First-principles data

* Si dangling bond (backed by three C) with added SH near the interface of SiO2 on the polar faces of 4H-SiC, 0.8 Å from the SiO2/4H-SiC(0001) Si-face interface (interface 1), on the 4H-SiC side: HISS (remark: one site in one model; the site was built around H, so may be tight; a lower structure may be missing; the passivant also bonds to other atoms; not checked against measurements) binding energy (positive if bound) relative to a free SH radical (charge 0 before and after) 1.71 eV, binding energy (positive if bound) relative to a free SH radical (Fermi level at mid-gap of 4H-SiC) 1.56 eV, binding energy (positive if bound) relative to a free SH radical (Fermi level at the CBM of 4H-SiC) 1.58 eV
* SiO2/Si(001), Si dangling bond (backed by three Si, a model of the Pb1 centre) with added SH near the interface, 0.7 Å from interface 2 on the Si side: DFT (r2SCAN) (remark: one site in one model; the site was built around H, so may be tight; a lower structure may be missing; not checked against measurements) binding energy (positive if bound) relative to a free SH radical (charge 0 before and after) 2.81 eV, binding energy (positive if bound) relative to a free SH radical (Fermi level at the VBM of Si) 2.81 eV, binding energy (positive if bound) relative to a free SH radical (Fermi level at mid-gap of Si) 2.81 eV, binding energy (positive if bound) relative to a free SH radical (Fermi level at the CBM of Si) 2.74 eV
* O vacancy with extra SH, near the a-HfO2/a-In2O3 interface, a-In2O3 side of interface 1, d = 0.6 Å: DFT (r2SCAN) (remark: one site in one model; the passivant doesn't stay bonded at the defect; not checked against measurements) binding energy (positive if bound) relative to a free SH radical (charge +1 before and after) 2.93 eV
* O vacancy with extra SH, near the a-Al2O3/a-InGaZnO4 interface, a-InGaZnO4 side of interface 1, d = 0.2 Å: HISS (remark: one site in one model; the passivant doesn't stay bonded at the defect; not checked against measurements) binding energy (positive if bound) relative to a free SH radical (charge +1 before and after) 3.24 eV, binding energy (positive if bound) relative to a free SH radical (Fermi level at the CBM of amorphous InGaZnO4) 2.39 eV
* Si dangling bond (backed by two Si and one O) with added SH near the interface of HfO2/SiO2 on Si(001), at a depth of 0.6 Å in Si, measured from interface 1 between its upper (001) face and SiO2: HISS (remark: one site in one model; the site was built around H, so may be tight; a lower structure may be missing; not checked against measurements) binding energy (positive if bound) relative to a free SH radical (charge 0 before and after) 2.85 eV, binding energy (positive if bound) relative to a free SH radical (Fermi level at the VBM of Si) 2.35 eV, binding energy (positive if bound) relative to a free SH radical (Fermi level at mid-gap of Si) 2.85 eV, binding energy (positive if bound) relative to a free SH radical (Fermi level at the CBM of Si) 2.85 eV